K2PbCr2O8 (R-3m, No. 166) was studied in r2SCAN+rVV10, where its density ρ equals 4.51 g/cm3, its decomposition energy (negative if stable) equals -19 meV/atom and its atomisation energy per atom equals 4.72 eV per atom. The (010) surface of CsLuCdTe3 (Cmcm) was studied in r²SCAN (remark: may be polar), where its surface energy equals 0.54 J/m². Y2TcAl3 (P6_3/mmc, No. 194) was studied in r²SCAN, where its E_form equals -0.56 eV per atom. Within r2SCAN+U, with Ho³⁺ and U = 5 eV, HoClF2 (P42/mnm) (U: 5, valence: 3) is found to have a highest filled 4f level in r2SCAN+U of -2.4 eV and a bottom of the unoccupied 4f states (r2SCAN+U) of 5.2 eV. Within r²SCAN, V5C2(111) (C2/m, No. 12) is found to have a surface energy of 3.01 J/m². FePt15Sc16O56 (C2/m, No. 12) was studied in r²SCAN (remark: the magnetic order is undecided), where its net magnetic moment μ equals 0.05 μB per atom. Within r²SCAN, ZnGeF6 (Fm-3m, No. 225) is found to have a net magnetic moment μ of 0.00 μB per atom. Ba7HfTa8O16N8(011) (Pmm2, No. 25) was studied in r²SCAN, where its surface energy equals 1.22 J/m². CaCu2Al5 (Immm, No. 71) was studied in r²SCAN, where its density ρ equals 3.67 g/cm3, its decomposition energy (negative if stable) equals -21 meV/atom, its atomisation energy per atom equals 3.81 eV per atom and its electronic density of states at the Fermi level N(EF) equals 0.25 per eV per atom. Within r2SCAN+rVV10, tetragonal CdP2 is found to have an E_form of -0.18 eV per atom. Within r2SCAN+rVV10, LaScGa (P4/nmm) is found to have a shear modulus of 21 GPa and a Young's modulus of 55 GPa. Within r²SCAN, the (001) surface of TiV4W (C2/m) is found to have a surface energy of 2.55 J/m². InTe2 (C2/m) was studied in HSE06, where its computed direct gap Eg^dir equals 0.09 eV. Within r²SCAN, NaYIrO4 (Amm2, No. 38) is found to have a density ρ of 7.53 g/cm3, a decomposition energy (negative if stable) of 42 meV/atom, an atomisation energy per atom of 5.53 eV per atom and an electronic density of states at the Fermi level N(EF) of 0.19 per eV per atom. Sr(N3)Cl (P21/m) was studied in r2SCAN+U ΔSCF, scaled to measurement, where its estimated energy of the first Ce³⁺ 4f–5d absorption band equals 4.09 eV. fergusonite YNbO4 (C2/c) was studied in HSE06, where its computed E_gap equals 5.28 eV. In the lab, it shows an optical gap of 4.1 eV (absorbance spectrum).